Computed values

ferroelectric orthorhombic HfO2, Sr(Hf)–Ti(Hf) pair, most stable geometry for each charge state by HSE06 (remark: not checked against measurements) → relaxation volume (charge -2, Fermi level at the valence band top) 11.7 Å³, relaxation volume (charge -2, Fermi level at the conduction band bottom) 8.8 Å³, slope of the formation energy with tensile biaxial strain in the (001) plane (charge -2, Fermi level at the valence band top) -208 meV/%, slope of the formation energy with tensile strain under uniaxial stress along [100] (charge -2, Fermi level at the valence band top) -42 meV/%
3C-SiC (F-43m), C on Si's site next to C on Si's site, in its lowest form at each charge by r²SCAN (remark: not checked against measurements) → relaxation volume (charge +2, Fermi level at the valence band top) -14.4 Å³, relaxation volume (charge +2, Fermi level at the conduction band bottom) -15.3 Å³, slope of the formation energy with tensile biaxial strain in the (001) plane (charge +2, Fermi level at the valence band top, minimum over orientations) 270 meV/%, slope of the formation energy with tensile biaxial strain in the (001) plane (charge +2, Fermi level at the valence band top, maximum over orientations) 289 meV/%, slope of the formation energy with tensile strain under uniaxial stress along [110] (charge +2, Fermi level at the valence band top, minimum over orientations) 78 meV/%, slope of the formation energy with tensile strain under uniaxial stress along [110] (charge +2, Fermi level at the valence band top, maximum over orientations) 208 meV/%
α-Al2O3 (R-3c), Ge on Al's site next to Si on Al's site, in its lowest form at each charge by HSE06 (remark: not checked against measurements) → relaxation volume (charge -2, Fermi level at the valence band top) 24.0 Å³, relaxation volume (charge -2, Fermi level at the conduction band bottom) 7.6 Å³, slope of the formation energy with tensile biaxial strain in the (001) plane (charge -2, Fermi level at the valence band top) -833 meV/%, slope of the formation energy with tensile strain under uniaxial stress along [100] (charge -2, Fermi level at the valence band top) -292 meV/%
monoclinic ZrO2 (P21/c), Al(Zr)–Si(Zr) pair, most stable geometry for each charge state by r²SCAN (remark: not checked against measurements) → relaxation volume (charge -1, Fermi level at the valence band top) -3.3 Å³, relaxation volume (charge -1, Fermi level at the conduction band bottom) -3.4 Å³, slope of the formation energy with tensile biaxial strain in the (001) plane (charge -1, Fermi level at the valence band top) 304 meV/%, slope of the formation energy with tensile strain under uniaxial stress along [100] (charge -1, Fermi level at the valence band top) 55 meV/%
zinc oxide ZnO, S(O)–S(O) pair, most stable geometry for each charge state by r²SCAN (remark: the pair may not be bound; not checked against measurements) → relaxation volume (charge 0) 23.7 Å³, slope of the formation energy with tensile biaxial strain in the (001) plane (charge 0) -206 meV/%, slope of the formation energy with tensile strain under uniaxial stress along [100] (charge 0) -54 meV/%
cadmium telluride CdTe, P(Te)–Va(Te) pair, most stable configuration on the diffusion path by PBEsol (remark: not checked against measurements) → relaxation volume (charge +1, Fermi level at the valence band top) 9.7 Å³, relaxation volume (charge +1, Fermi level at the conduction band bottom) 21.0 Å³
aluminum nitride AlN, Hf(Al)–Sc(Al) pair, most stable geometry for each charge state by HSE06 (remark: not checked against measurements) → relaxation volume (charge +1, Fermi level at the valence band top) 14.7 Å³, relaxation volume (charge +1, Fermi level at the conduction band bottom) 21.7 Å³, slope of the formation energy with tensile biaxial strain in the (001) plane (charge +1, Fermi level at the valence band top) -304 meV/%, slope of the formation energy with tensile strain under uniaxial stress along [100] (charge +1, Fermi level at the valence band top, minimum over orientations) -112 meV/%, slope of the formation energy with tensile strain under uniaxial stress along [100] (charge +1, Fermi level at the valence band top, maximum over orientations) -106 meV/%
Ta2C (P-3m1), B trapped at a vacancy of Ta, B next to 1 C and 4 Ta by r²SCAN (remark: rough, from a coarse k-mesh) → relaxation volume -1.7 Å³
gallium phosphide GaP, Ir(Ga), most stable geometry for each charge state by HSE06 (remark: not checked against measurements) → relaxation volume (charge +1, Fermi level at the valence band top) -2.9 Å³, relaxation volume (charge +1, Fermi level at the conduction band bottom) -6.1 Å³, slope of the formation energy with tensile biaxial strain in the (001) plane (charge +1, Fermi level at the valence band top, minimum over orientations) -19 meV/%, slope of the formation energy with tensile biaxial strain in the (001) plane (charge +1, Fermi level at the valence band top, maximum over orientations) 37 meV/%, slope of the formation energy with tensile strain under uniaxial stress along [110] (charge +1, Fermi level at the valence band top, minimum over orientations) -42 meV/%, slope of the formation energy with tensile strain under uniaxial stress along [110] (charge +1, Fermi level at the valence band top, maximum over orientations) 23 meV/%
aluminum arsenide AlAs, vanadium replacing aluminum, most stable geometry for each charge state by r²SCAN (remark: not checked against measurements) → relaxation volume (charge 0) 2.1 Å³, slope of the formation energy with tensile biaxial strain in the (001) plane (charge 0) -11 meV/%, slope of the formation energy with tensile strain under uniaxial stress along [110] (charge 0) -5 meV/%
wurtzite GaN (P63mc), Fe on Ga's site next to interstitial N, in its lowest form at each charge by HSE06 (remark: not checked against measurements) → relaxation volume (charge -1, Fermi level at the valence band top) 10.2 Å³, relaxation volume (charge -1, Fermi level at the conduction band bottom) 4.1 Å³, slope of the formation energy with tensile biaxial strain in the (001) plane (charge -1, Fermi level at the valence band top) -200 meV/%, slope of the formation energy with tensile strain under uniaxial stress along [100] (charge -1, Fermi level at the valence band top, minimum over orientations) -103 meV/%, slope of the formation energy with tensile strain under uniaxial stress along [100] (charge -1, Fermi level at the valence band top, maximum over orientations) -50 meV/%
diamond-cubic Ge (Fd-3m), Al on Ge's site next to interstitial H, in its lowest form at each charge by r²SCAN → relaxation volume (charge 0) 12.4 Å³, slope of the formation energy with tensile biaxial strain in the (001) plane (charge 0, minimum over orientations) -72 meV/%, slope of the formation energy with tensile biaxial strain in the (001) plane (charge 0, maximum over orientations) -71 meV/%, slope of the formation energy with tensile strain under uniaxial stress along [110] (charge 0, minimum over orientations) -43 meV/%, slope of the formation energy with tensile strain under uniaxial stress along [110] (charge 0, maximum over orientations) -28 meV/%
ZrSiO4 (I41/amd), Mn(i), most stable configuration on the diffusion path by HSE06 (remark: not checked against measurements) → relaxation volume (charge +3, Fermi level at the valence band top) 11.7 Å³, relaxation volume (charge +3, Fermi level at the conduction band bottom) 24.9 Å³
β-Ga2O3, In(Ga)–Ga(i) pair, most stable geometry for each charge state by HSE06 (remark: not checked against measurements) → relaxation volume (charge +1, Fermi level at the valence band top) 29.4 Å³, relaxation volume (charge +1, Fermi level at the conduction band bottom) 36.8 Å³, slope of the formation energy with tensile biaxial strain in the (001) plane (charge +1, Fermi level at the valence band top) -392 meV/%, slope of the formation energy with tensile strain under uniaxial stress along [100] (charge +1, Fermi level at the valence band top) -127 meV/%
MoSi2 (I4/mmm), Cl trapped at a vacancy of Si, Cl next to 5 Mo and 9 Si by r²SCAN (remark: rough, from a coarse k-mesh) → relaxation volume 4.8 Å³
bixbyite In2O3 (Ia-3), Mg(In)–Zn(In) pair, most stable geometry for each charge state by DD-r²SCAN (remark: the pair may not be bound; not checked against measurements) → relaxation volume (charge -2, Fermi level at the valence band top) -6.0 Å³, relaxation volume (charge -2, Fermi level at the conduction band bottom) -17.3 Å³, slope of the formation energy with tensile biaxial strain in the (001) plane (charge -2, Fermi level at the valence band top, minimum over orientations) 66 meV/%, slope of the formation energy with tensile biaxial strain in the (001) plane (charge -2, Fermi level at the valence band top, maximum over orientations) 70 meV/%, slope of the formation energy with tensile strain under uniaxial stress along [110] (charge -2, Fermi level at the valence band top, minimum over orientations) 17 meV/%, slope of the formation energy with tensile strain under uniaxial stress along [110] (charge -2, Fermi level at the valence band top, maximum over orientations) 31 meV/%
cubic Y2O3, Zr(Y)–O(i) pair, most stable geometry for each charge state by DD-r²SCAN (remark: not checked against measurements) → relaxation volume (charge -2, Fermi level at the valence band top) 4.3 Å³, relaxation volume (charge -2, Fermi level at the conduction band bottom) -5.0 Å³
C (Fd-3m), Mg(C)–O(C) pair, most stable geometry for each charge state by HSE06 (remark: the spin is unsure) → relaxation volume (charge 0) 11.9 Å³, slope of the formation energy with tensile biaxial strain in the (001) plane (charge 0, minimum over orientations) -683 meV/%, slope of the formation energy with tensile biaxial strain in the (001) plane (charge 0, maximum over orientations) -486 meV/%, slope of the formation energy with tensile strain under uniaxial stress along [110] (charge 0, minimum over orientations) -361 meV/%, slope of the formation energy with tensile strain under uniaxial stress along [110] (charge 0, maximum over orientations) -199 meV/%
palladium silicide PdSi (Pnma), rearranged defect that replaces one Pd with C by r²SCAN → relaxation volume (192-site supercell) -0.2 Å³, distance from the defect atom to the nearest Si atom 1.85 Å, Bader charge of the C defect atom -2.85 e
tetragonal rutile SnO2, Pd(Sn), most stable geometry for each charge state by HSE06 (remark: not checked against measurements) → relaxation volume (charge -1, Fermi level at the valence band top) 0.0 Å³, relaxation volume (charge -1, Fermi level at the conduction band bottom) -8.8 Å³
c-BN, C(N)–Mg(B) pair, most stable geometry for each charge state by DD-r²SCAN (remark: not checked against measurements) → relaxation volume (charge 0) 10.8 Å³, slope of the formation energy with tensile biaxial strain in the (001) plane (charge 0) -434 meV/%, slope of the formation energy with tensile strain under uniaxial stress along [110] (charge 0, minimum over orientations) -252 meV/%, slope of the formation energy with tensile strain under uniaxial stress along [110] (charge 0, maximum over orientations) -186 meV/%
body-centered cubic Ta, vanadium substitutional complexed with a single vacancy, most stable configuration on the diffusion path by RPBE (remark: a rival form or path lies close; the same calculation in PBEsol missed its lab check) → relaxation volume -12.9 Å³
HfB2 (P6/mmm), interstitial C, most stable site, C next to 2 B by r²SCAN (remark: rough, from a coarse k-mesh) → relaxation volume 11.9 Å³
titanium silicide Ti5Si3 (P63/mcm), interstitial bromine diffusion, at the highest-energy transition state for diffusion along [001], Br coordinated by 3 Ti by r²SCAN (remark: rough, from a coarse k-mesh) → relaxation volume 22.3 Å³